With r2SCAN+rVV10+SOC, we obtain for ScInS2 [P6_3/mmc] (-0.5% isotropic strain within the (10-10) plane) a calculated E_gap of 0.54 eV.